DFT results

* Gd3ScO6 (Cmc21, orthorhombic): DFT-r2SCAN formation energy -3.71 eV/atom
* 2H-VS2: DFT-r2SCAN formation energy -1.03 eV/atom
* ScZn2 (P6/mmm): DFT-r2SCAN crystallographic density D_x 5.68 g/cm3, energy relative to competing phases -32 meV/atom, E_coh per atom 2.72 eV/atom, density of states at the Fermi energy 0.55 per eV per atom
* CaPbTe2 (I41/amd): r2SCAN+rVV10 crystallographic density D_x 6.27 g/cm3, energy relative to competing phases 13 meV/atom, E_coh per atom 3.78 eV/atom